Simulation summary

ordered Sn$_{0.5}$Si$_{0.5}$O$_2$ (Cmmm) by mBJ → calculated direct gap E$_g$,dir 4.075 eV
zirconium orthosilicate (F$\bar{4}$3m) by PBE → formation energy from the elements -2.99 eV/atom; vs experiment: ZrSiO4 (phase not stated): formation enthalpy = -2034.7 kJ/mol (298 K)
ordered Si$_{0.5}$Ge$_{0.5}$ (C2/c) by Tersoff (force field) → energy relative to the ordered Pmma structure -1.445 meV/atom
ZnHgFeCr (P4mm), at 4 GPa by PBE (remark: not the ground state) → density of states within about 0.2 eV of the Fermi energy 0.680 states/eV per atom, ⟨v$_F$⟩ 2.511 10⁵ m/s, spin polarisation in the vicinity of the Fermi level -47.05 %, largest on-site spin moment 3.560 μ_B